Calculated properties

4-atom Au cluster on the Mo(110) surface, no reaction with the surface by r²SCAN+rVV10 (remark: this method missed its lab check; a larger cell may hold a lower, longer shape) -> energy of the heaped or upright form less the flat-lying form 0.95 eV
a 6-atom Ag cluster on bare MgO(100), unreacted with the surface by HSE06+D3(BJ)//r²SCAN+rVV10 (remark: the same calculation in r2SCAN+rVV10 missed its lab check) -> energy of the heaped or upright form less the flat-lying form 0.13 eV
Cu_4/ZnO(101̄0) (wurtzite, bare surface), no reaction with the surface by rev-vdW-DF2 (remark: the same calculation in r2SCAN+rVV10 missed its lab check; the flat form isn't level) -> energy of the heaped or upright form less the flat-lying form 0.39 eV
Zn_6 cluster on the clean m-HfO₂(1̄11) surface, no reaction with the surface by r²SCAN+rVV10 (remark: this method missed its lab check) -> energy of the heaped or upright form less the flat-lying form 0.11 eV
cluster of 6 Ru atoms on a 1L h-BN sheet, no reaction with the surface by DFT-PBEsol (remark: the same calculation in r2SCAN+rVV10 missed its lab check) -> energy of the heaped or upright form less the flat-lying form -3.22 eV
5-atom Zn cluster on the Ru(0001) surface, no reaction with the surface by RPBE (remark: the same calculation in r2SCAN+rVV10 missed its lab check; a larger cell may hold a lower, longer shape) -> energy of the heaped or upright form less the flat-lying form 0.48 eV
cluster of 6 Au atoms on a WS₂ monolayer, no reaction with the surface by DFT-PBEsol (remark: the same calculation in r2SCAN+rVV10 missed its lab check; the flat form isn't level) -> energy of the heaped or upright form less the flat-lying form -0.38 eV
4-atom Ag cluster on the Ir(111) surface, no reaction with the surface by DFT-PBEsol (remark: the same calculation in r2SCAN+rVV10 missed its lab check) -> energy of the heaped or upright form less the flat-lying form 0.60 eV
Al_3 on NH-terminated TiN(111), NH filling every site of the next N layer, no reaction with the surface by r²SCAN+rVV10 (remark: this method missed its lab check; an idealized termination) -> energy of the heaped or upright form less the flat-lying form 0.17 eV
4-atom In cluster on the Al(111) surface, no reaction with the surface by r²SCAN+rVV10 (remark: this method missed its lab check; a larger cell may hold a lower, longer shape) -> energy of the heaped or upright form less the flat-lying form 0.52 eV
supported Ru_6 cluster on 1L PtSe₂ (1T polytype), no reaction with the surface by r²SCAN+rVV10 (remark: this method missed its lab check; rests on an intact structure that is metastable against reacting with the surface; the flat form isn't level) -> energy of the heaped or upright form less the flat-lying form -1.65 eV
2-atom Ru cluster on the Pt(111) surface, no reaction with the surface by r²SCAN+rVV10 (remark: this method missed its lab check; its magnetic state differs between methods) -> energy of the heaped or upright form less the flat-lying form 2.48 eV
5-atom Ru cluster on the W(110) surface, no reaction with the surface by DFT-PBEsol (remark: the same calculation in r2SCAN+rVV10 missed its lab check) -> energy of the heaped or upright form less the flat-lying form 2.46 eV
cluster of 6 Au atoms on a WSe₂ monolayer, no reaction with the surface by DFT-PBEsol (remark: the same calculation in r2SCAN+rVV10 missed its lab check; the flat form isn't level) -> energy of the heaped or upright form less the flat-lying form -0.20 eV
supported Ni_3 cluster on 1L HfS₂ (1T polytype), no reaction with the surface by r²SCAN+rVV10 (remark: this method missed its lab check) -> energy of the heaped or upright form less the flat-lying form 2.18 eV
AlN(101̄0)-supported Ir_5 cluster (bare support), no reaction with the surface by r²SCAN+rVV10 (remark: this method missed its lab check; a larger cell may hold a lower, longer shape) -> energy of the heaped or upright form less the flat-lying form 0.00 eV
Ta cluster with 2 atoms on a free-standing MoS₂ single layer containing V_S at one in 16 top S sites, no reaction with the surface by DFT-PBEsol (remark: the same calculation in r2SCAN+rVV10 missed its lab check; only one of the forms has an atom in the vacancy; rests on an intact structure that is metastable against reacting with the surface; the program warned about an electronic state; the flat form isn't level) -> energy of the heaped or upright form less the flat-lying form 4.57 eV
Ag_5/CH₃–Si(111) (one CH₃ on each top-layer Si atom), no reaction with the surface by rev-vdW-DF2 (remark: the same calculation in r2SCAN+rVV10 missed its lab check; the program warned about an electronic state) -> energy of the heaped or upright form less the flat-lying form 0.12 eV
5 In atoms clustered on an α-cristobalite SiO₂(101) surface having 4.9 single surface hydroxyls (one OH per Si) per nm², no reaction with the surface by DFT-PBEsol (remark: the same calculation in r2SCAN+rVV10 missed its lab check; the flat form isn't level) -> energy of the heaped or upright form less the flat-lying form -0.06 eV
a 4-atom Ru cluster on Cu(100), unreacted with the surface by RPBE (remark: the same calculation in r2SCAN+rVV10 missed its lab check; its magnetic state differs between methods) -> energy of the heaped or upright form less the flat-lying form 2.11 eV
GaN(101̄0)-supported Mo_6 cluster (bare support), no reaction with the surface by HSE06+D3(BJ)//r²SCAN+rVV10 (remark: the same calculation in r2SCAN+rVV10 missed its lab check; a larger cell may hold a lower, longer shape; the program warned about an electronic state; the flat form isn't level) -> energy of the heaped or upright form less the flat-lying form 0.85 eV
Sb_5 cluster adsorbed on bare tetragonal W₂N(001) adopting the β-Mo₂N structure, no reaction with the surface by RPBE (remark: the same calculation in r2SCAN+rVV10 missed its lab check; the surface is metastable, as it has a lower form) -> energy of the heaped or upright form less the flat-lying form 3.57 eV
6-atom Ru cluster on the Ti(0001) surface, no reaction with the surface by RPBE (remark: the same calculation in r2SCAN+rVV10 missed its lab check; the slab's magnetism may be an artefact) -> energy of the heaped or upright form less the flat-lying form 8.08 eV
a 6-atom Cu cluster on bare Ge(100), with buckled dimers (p(2×2)), unreacted with the surface by r²SCAN+rVV10 (remark: this method missed its lab check; an atom lies within the surface) -> energy of the heaped or upright form less the flat-lying form 0.10 eV